| crystal | symmetry | functional | cell volume per atom [Å^3/atom] |
|---|---|---|---|
| Li3(BF4)F2 | C2 | HSE06 | 12 |
| Li2Ni3Al2O8 | P1 | r2SCAN+U | 9 |
| Cs4AuSbCl10 | I4/mmm | r2SCAN+rVV10 | 35 |
| LaLuCl6 | P312 | r2SCAN0 | 35 |